Computed values

Crystal, Symmetry, Case, Theory, Result
OsLaNaH6, F-43m, "Ca-on-Na substitution (Ca_Na), substitution level 1/8", r2SCAN+D3(BJ), theoretical largest eigenvalue gap in the neighborhood of the Fermi level 2.823 eV; theoretical energy of the lowest unoccupied state relative to the highest occupied state 0.000 eV
ScAsO4, P21/c, -, r2SCAN meta-GGA, formation energy from the elements -2.40 eV/atom
Cd4MgSe5, I-4, "(100) surface, d_slab = 14.4 Å", HSE06 hybrid DFT, valence band maximum below the vacuum level 6.14 eV
V2Mo, I4/mmm, "(110) surface, 12.8 Å film", r2SCAN+SOC, surface formation energy 2.72 J/m^2